interstitial N at the coincidence interface of B20 CoSi(001) with TiN(001) (one solute atom per 0.77 nm², matched at 4:9 surface cells, rotated by 0°, TiN strained by -2.4% and -2.4%) was studied in DFT-PBEsol (remark: not checked against measurements; an idealized interface, with no sites tried inside the TiN; the interface was relaxed in a higher electronic state), where its ΔE_seg for the preferred segregation site, vs an interstitial site in bulk CoSi (<0 = bound) equals -3.12 eV.